Calculated properties

Formula; Symmetry; Theory; Formation energy [eV per atom]
PtWSe4; R-3m, no. 166; rev-vdW-DF2; -0.3